Formula  Symmetry  System  Theory  Remark  Result
4H-carborundum  -  N-for-C substitution complexed with a Si-site vacancy (N_C–V_Si), hk configuration, C(h) and Si(k) sites, total magnetic moment 2 μ_B for q = -1 and 1 μ_B for q = -2  HISS + one-dimensional multiphonon theory with HSE06 coupling  from an extrapolated curve; such values missed their lab check badly, and real capture can be far faster  direct multiphonon capture cross-section at 300 K (electron capture at charge -1) 2.1e-20 cm²
bixbyite diindium trioxide  -  Tc-for-In substitution (Tc_In), In site, CN = 6 (O), d_avg = 2.19 Å, M = 1 μB (q = +3), 2 μB (q = +2)  r2SCAN + one-dimensional multiphonon theory with HSE06 coupling  from an extrapolated curve; other routes probably dominate; depends on where the coupling is taken; such values missed their lab check badly, and real capture can be far faster  direct multiphonon capture cross-section at 300 K (electron capture at charge +3) 2.1e-16 cm²
Ge (germanium)  -  substitutional C complexed with substitutional C (C_Ge–C_Ge), total magnetic moment 1 μB for q = -1 and 0 μB for q = -2  r2SCAN + one-dimensional multiphonon theory with HSE06 coupling  the spin is unsure; the pair isn't bound at some charges; one charge would lose its carrier to a band; from an extrapolated curve; other routes probably dominate; such values missed their lab check badly, and real capture can be far faster  direct multiphonon capture cross-section at 300 K (hole capture at charge -2) 2.3e-20 cm²
monoclinic hafnium(IV) oxide  P21/c  In-for-Hf substitution complexed with a H interstitial (In_Hf–H_i), spin state with total moment 1 μB for defect charge -1 and 0 μB for defect charge -2, metastable form of the defect at charge -2  HISS + one-dimensional multiphonon theory with HSE06 coupling  one charge is never the lowest (negative U); a lower electronic state was found; the pair isn't bound at some charges; such values missed their lab check badly, and real capture can be far faster  direct multiphonon capture cross-section at 300 K (electron capture at charge -1) 3e-19 cm²